DFT results

DFT-r2SCAN run on orthorhombic silicon(IV) oxide in Cmc2₁, orthorhombic finished: clamped-ion permittivity ε∞ computed with the r2SCAN functional = 1.98; vs experiment: SiO2 (amorphous): electronic permittivity = 2.15 (high-frequency dielectric constant)
DFT-r2SCAN run on LiAlC in Pnma finished: clamped-ion permittivity ε∞ computed with the r2SCAN functional = 6.74
DFT-r2SCAN run on defect chalcopyrite CdAl2S4 in I-4 finished: clamped-ion permittivity ε∞ computed with the r2SCAN functional = 4.65
DFT-r2SCAN run on cubic Rb₂KAlF₆ in Fm3̄m, cubic finished: clamped-ion permittivity ε∞ computed with the r2SCAN functional = 1.98
DFT-r2SCAN run on orthorhombic SrCeN₂ in Pmmm, orthorhombic finished: clamped-ion permittivity ε∞ computed with the r2SCAN functional = 9.73
DFT-r2SCAN run on TlPb2Br5 in I4/mcm finished: clamped-ion permittivity ε∞ computed with the r2SCAN functional = 5.45
DFT-r2SCAN run on orthorhombic CsLi₂F₃ in Cmc2₁, orthorhombic finished: clamped-ion permittivity ε∞ computed with the r2SCAN functional = 2.20
DFT-r2SCAN run on orthorhombic CsAgCl₂ in Cmcm, orthorhombic finished: clamped-ion permittivity ε∞ computed with the r2SCAN functional = 3.18
DFT-r2SCAN run on CuGa3As2Te2 in P-4m2 finished: clamped-ion permittivity ε∞ computed with the r2SCAN functional = 12.28
DFT-r2SCAN run on trigonal LuCoTeO₆ in P312, trigonal finished: clamped-ion permittivity ε∞ computed with the r2SCAN functional = 4.58
DFT-r2SCAN run on orthorhombic lutetium oxide chloride in Pmmn, orthorhombic finished: clamped-ion permittivity ε∞ computed with the r2SCAN functional = 3.22
DFT-r2SCAN run on rhombohedral barium fluosilicate in R3̄, rhombohedral finished: clamped-ion permittivity ε∞ computed with the r2SCAN functional = 2.20
DFT-r2SCAN run on monoclinic Rb₂NaTaS₄ in C2, monoclinic finished: clamped-ion permittivity ε∞ computed with the r2SCAN functional = 3.30
DFT-r2SCAN run on KSrI3 in Cmcm finished: clamped-ion permittivity ε∞ computed with the r2SCAN functional = 3.25
DFT-r2SCAN run on rhombohedral Cu₂PtCl₆ in R3̄, rhombohedral finished: clamped-ion permittivity ε∞ computed with the r2SCAN functional = 7.73
DFT-r2SCAN run on tetragonal KMgInSb₂ in I4̄m2, tetragonal finished: clamped-ion permittivity ε∞ computed with the r2SCAN functional = 9.53
DFT-r2SCAN run on rhombohedral barium carbonate in R3m, rhombohedral finished: clamped-ion permittivity ε∞ computed with the r2SCAN functional = 2.77
DFT-r2SCAN run on G-lanthanum pyrosilicate in P2₁/c, monoclinic finished: clamped-ion permittivity ε∞ computed with the r2SCAN functional = 3.22
DFT-r2SCAN run on CaSn(BO3)2 in R-3 finished: clamped-ion permittivity ε∞ computed with the r2SCAN functional = 3.09
DFT-r2SCAN run on orthorhombic dimagnesium titanate in Pnma, orthorhombic finished: clamped-ion permittivity ε∞ computed with the r2SCAN functional = 3.38
DFT-r2SCAN run on rhombohedral LiAuCl₂ in R3̄m, rhombohedral finished: clamped-ion permittivity ε∞ computed with the r2SCAN functional = 3.75
DFT-r2SCAN run on orthorhombic KNaC₂ in Pnma, orthorhombic finished: clamped-ion permittivity ε∞ computed with the r2SCAN functional = 2.68
DFT-r2SCAN run on orthorhombic strontium metatantalate in Pbam, orthorhombic finished: clamped-ion permittivity ε∞ computed with the r2SCAN functional = 4.37
DFT-r2SCAN run on cubic rubidium hexafluorogermanate finished: clamped-ion permittivity ε∞ computed with the r2SCAN functional = 1.95